CoW in Pm-3m by r2SCAN+SOC (remark: not the ground state) => magnetic moment per atom 1.15 μB/atom
ScZr2ZnN in No. 123 by DFT-PBEsol => E_f -0.97 eV per atom